crystal	case	method	remark	result
Cu in place of one Co atom in the top plane of the ferromagnetic Co(0001) surface	-	rev-vdW-DF2	this method missed its lab check on pure metals	formation energy of substitutional Cu on the Co site, referenced to solid Cu and ferromagnetic solid Co 0.08 eV; E_segr from a like site at 4.0 Å depth to this site (negative if exothermic) -0.36 eV
one Sb-for-Al substitution 2.8 Å deep in RuAl(100) with Al termination	-	BEEF-vdW on rescaled rev-vdW-DF2 geometries	the same calculation in rev-vdW-DF2 missed its lab check on pure metals	E_form(Sb_Al) with respect to SbH3(g) − 3/2 H2(g) and solid Al -0.04 eV; E_segr from a like site at 5.8 Å depth to this site (negative if exothermic) 0.23 eV
single S dopant replacing a host atom 3.1 Å under the W(100) surface	-	RPBE on rescaled rev-vdW-DF2 geometries	the same calculation in rev-vdW-DF2 missed its lab check on pure metals	E_f(S_W) referenced to H2S(g) − H2(g) and solid W 2.62 eV; E_segr from a like site at 4.6 Å depth to this site (negative if exothermic) -0.68 eV
Ag-substituted Nb(110) (one host atom replaced in the top layer)	-	RPBE on rescaled rev-vdW-DF2 geometries	the same calculation in rev-vdW-DF2 missed its lab check on pure metals	energy to replace one niobium atom with silver using the elemental solids as reservoirs -0.12 eV; E_segr from a like site at 4.6 Å depth to this site (negative if exothermic) -0.69 eV
substitutional P on one Al site 4.7 Å below the Al-terminated θ-CuAl2(001) surface	-	BEEF-vdW on rescaled rev-vdW-DF2 geometries	the same calculation in rev-vdW-DF2 missed its lab check on pure metals	E_form(P_Al) with respect to PH3(g) − 3/2 H2(g) and solid Al 0.51 eV
substitutional Al on the W site in amorphous W64B20N16	mean over sites	RPBE on r2SCAN geometries	not checked against measurements; a learned potential made the glass	substitution energy relative to bulk Al and bulk W 0.14 eV
Ni in place of one Rh atom 1.8 Å below the Rh(100) surface	-	RPBE on rescaled rev-vdW-DF2 geometries	the same calculation in rev-vdW-DF2 missed its lab check on pure metals	substitution energy relative to bulk Rh and ferromagnetic bulk Ni 0.15 eV; E_segr from a like site at 3.7 Å depth to this site (negative if exothermic) -0.06 eV
single Mg dopant replacing a host atom 2.2 Å under the Ti(0001) surface	-	RPBE on rescaled rev-vdW-DF2 geometries	the same calculation in rev-vdW-DF2 missed its lab check on pure metals; magnetic, but relaxed without spin	energy to replace one titanium atom with magnesium using the elemental solids as reservoirs 0.69 eV
H in place of one Si atom 3.0 Å below the Si-terminated NiSi2(111) surface	H sits at the side of the vacancy, whose formation is included	r2SCAN+rVV10 on rescaled rev-vdW-DF2 geometries	the same calculation in rev-vdW-DF2 missed its lab check on pure metals	substitution energy (H taken from gaseous ½ H2, Si returned to solid Si) 1.00 eV; E_segr from a like site at 4.6 Å depth to this site (negative if exothermic) -0.07 eV
Ni in place of one Ta atom 1.3 Å below the Al-terminated Al3Ta(110) surface	-	BEEF-vdW on rescaled rev-vdW-DF2 geometries	the same calculation in rev-vdW-DF2 missed its lab check on pure metals	substitution energy relative to bulk Ta and ferromagnetic bulk Ni 0.96 eV; E_segr from a like site at 4.0 Å depth to this site (negative if exothermic) 0.16 eV
substitutional C at the Co site 3.8 Å below the Si-terminated CoSi2(111) surface	-	BEEF-vdW on rescaled rev-vdW-DF2 geometries	the same calculation in rev-vdW-DF2 missed its lab check on pure metals; the thin clean slab is slightly more stable with its upper planes slid	ΔE_subst with CH4(g) → C + 2 H2(g) as the C source and ferromagnetic Co(s) as the Co sink 4.34 eV
Mn in place of one Ir atom 1.8 Å below the Ir(100) surface	-	BEEF-vdW on rescaled rev-vdW-DF2 geometries	the same calculation in rev-vdW-DF2 missed its lab check on pure metals; the real surface reconstructs, unlike this one	energy of substituting a free manganese atom for iridium, with the removed atom going to solid iridium -4.09 eV; E_segr from a like site at 3.8 Å depth to this site (negative if exothermic) -0.24 eV
substitutional Ir on the Nb site in amorphous NbN	mean over sites	PBEsol on r2SCAN geometries	not checked against measurements; a learned potential made the glass	substitution energy relative to bulk Ir and bulk Nb 2.86 eV
Cl in place of one W atom 5.1 Å below the Si-terminated tetragonal WSi2(112) surface	Cl relaxes off the site	r2SCAN+rVV10 on rescaled rev-vdW-DF2 geometries	the same calculation in rev-vdW-DF2 missed its lab check on pure metals	incorporation energy of Cl in place of W (Cl supplied by gaseous HCl minus ½ H2, displaced atom going to crystalline W) 6.60 eV
one Cu-for-Sc substitution 4.8 Å deep in ScSi(010) with Sc termination	axes c < a < b, Cu relaxes off the site	BEEF-vdW on rescaled rev-vdW-DF2 geometries	the same calculation in rev-vdW-DF2 missed its lab check on pure metals; run without spin, though it may be magnetic	energy to replace one scandium atom with copper using the elemental solids as reservoirs 2.59 eV
Zn in place of one Ti atom 4.2 Å below the Al-terminated γ-TiAl(110) surface	indices of the four-atom cell	rev-vdW-DF2	this method missed its lab check on pure metals	energy to replace one titanium atom with zinc using the elemental solids as reservoirs 0.37 eV
single Al dopant replacing a host atom 1.4 Å under the Mo(100) surface	-	RPBE on rescaled rev-vdW-DF2 geometries	the same calculation in rev-vdW-DF2 missed its lab check on pure metals	energy to replace one molybdenum atom with aluminum using the elemental solids as reservoirs 0.21 eV; E_segr from a like site at 4.6 Å depth to this site (negative if exothermic) 0.34 eV
single W_Ru defect on a site 2.3 Å under the stepped (10-15) surface of Ru	-	BEEF-vdW on rescaled rev-vdW-DF2 geometries	the same calculation in rev-vdW-DF2 missed its lab check on pure metals	energy to replace one ruthenium atom with tungsten using the elemental solids as reservoirs -0.60 eV; E_segr from a like site at 3.9 Å depth to this site (negative if exothermic) -0.26 eV
one Ti-for-Si substitution 0.4 Å deep in TaSi2(10-12) with Si termination	-	BEEF-vdW on rescaled rev-vdW-DF2 geometries	the same calculation in rev-vdW-DF2 missed its lab check on pure metals	energy to replace one silicon atom with titanium using the elemental solids as reservoirs 0.87 eV; E_segr from a like site at 4.2 Å depth to this site (negative if exothermic) -0.10 eV
Zr_Sc in Al3Sc(111) (Al/Sc-terminated, site depth 0.2 Å)	-	BEEF-vdW on rescaled rev-vdW-DF2 geometries	the same calculation in rev-vdW-DF2 missed its lab check on pure metals	energy to replace one scandium atom with zirconium using the elemental solids as reservoirs -0.23 eV; E_segr from a like site at 4.9 Å depth to this site (negative if exothermic) -0.02 eV
single Si-on-Ni antisite defect 1.6 Å under the NiSi(010) surface with Ni/Si termination	axes b < a < c	rev-vdW-DF2	this method missed its lab check on pure metals; metastable, as a structure with a displaced host atom lies lower	formation energy of substitutional Si on the Ni site, referenced to solid Si and ferromagnetic solid Ni 1.84 eV; E_segr from a like site at 5.0 Å depth to this site (negative if exothermic) -0.74 eV
one F-for-Si substitution 4.5 Å deep in IrSi(011) with Si termination	axes b < a < c	rev-vdW-DF2	this method missed its lab check on pure metals	incorporation energy of F in place of Si (F supplied by gaseous HF minus ½ H2, displaced atom going to crystalline Si) 4.37 eV
Cl in place of one Al atom 2.9 Å below the Al-terminated NiAl(100) surface	-	RPBE on rescaled rev-vdW-DF2 geometries	the same calculation in rev-vdW-DF2 missed its lab check on pure metals; the clean slab may be magnetic; run without spin, though it may be magnetic	incorporation energy of Cl in place of Al (Cl supplied by gaseous HCl minus ½ H2, displaced atom going to crystalline Al) 4.48 eV
substitutional Mo at the Al site 2.2 Å below the Al/Rh-terminated RhAl(110) surface	-	r2SCAN+rVV10 on rescaled rev-vdW-DF2 geometries	the same calculation in rev-vdW-DF2 missed its lab check on pure metals	energy to replace one aluminum atom with molybdenum using the elemental solids as reservoirs 3.06 eV; E_segr from a like site at 4.3 Å depth to this site (negative if exothermic) -0.68 eV
B_Si in δ-Ni2Si(100) (Ni termination, depth 3.1 Å)	axes b < a < c	r2SCAN+rVV10 on rescaled rev-vdW-DF2 geometries	the same calculation in rev-vdW-DF2 missed its lab check on pure metals; the clean slab may be magnetic	E_form(B_Si) with respect to BH3(g) − 3/2 H2(g) and solid Si 0.35 eV
Mo/Si-terminated tetragonal MoSi2(110) with one Si atom 2.3 Å below the surface replaced by N	N relaxes off the site	BEEF-vdW on rescaled rev-vdW-DF2 geometries	the same calculation in rev-vdW-DF2 missed its lab check on pure metals	E_form(N_Si) with respect to NH3(g) − 3/2 H2(g) and solid Si 3.81 eV; E_segr from a like site at 4.5 Å depth to this site (negative if exothermic) -0.33 eV
substitutional O at the Si site 2.6 Å below the Si-terminated (011) surface of MnP-type RhSi	axes b < a < c, O relaxes off the site	BEEF-vdW on rescaled rev-vdW-DF2 geometries	the same calculation in rev-vdW-DF2 missed its lab check on pure metals	E_f(O_Si) referenced to H2O(g) − H2(g) and solid Si 3.96 eV; E_segr from a like site at 4.2 Å depth to this site (negative if exothermic) 0.24 eV
substitutional Hf at the Al site 2.2 Å below the Al/Ir-terminated IrAl(110) surface	-	rev-vdW-DF2	this method missed its lab check on pure metals	energy to replace one aluminum atom with hafnium using the elemental solids as reservoirs -0.09 eV; E_segr from a like site at 4.4 Å depth to this site (negative if exothermic) -0.33 eV
substitutional Sb at the Co site 4.3 Å below the Co/Si-terminated CoSi(100) surface	-	RPBE on rescaled rev-vdW-DF2 geometries	the same calculation in rev-vdW-DF2 missed its lab check on pure metals; the clean slab may be magnetic; metastable, as a structure with a displaced host atom lies over 1 eV lower	substitutional formation energy E_f (μ_Sb from gaseous SbH3 minus 3/2 H2, μ_Co from ferromagnetic solid Co) 4.48 eV
C in place of one N atom 4.8 Å below the N-terminated ε-TaN(10-11) surface	-	r2SCAN+rVV10 on rescaled rev-vdW-DF2 geometries	the same calculation in rev-vdW-DF2 missed its lab check on pure metals; run without spin, though it may be magnetic	substitution energy (C taken from gaseous CH4 minus 2 H2, N returned to gaseous NH3 minus 3/2 H2) 1.96 eV
substitutional Rh on the W site in amorphous W2N	mean over sites	r²SCAN	not checked against measurements; a learned potential made the glass	substitution energy relative to bulk Rh and bulk W -0.43 eV
Cu in place of one Ni atom in the top plane of the ferromagnetic Ni(111) surface	-	r2SCAN+rVV10 on rescaled rev-vdW-DF2 geometries	the same calculation in rev-vdW-DF2 missed its lab check on pure metals	formation energy of substitutional Cu on the Ni site, referenced to solid Cu and ferromagnetic solid Ni -0.01 eV; E_segr from a like site at 4.0 Å depth to this site (negative if exothermic) -0.26 eV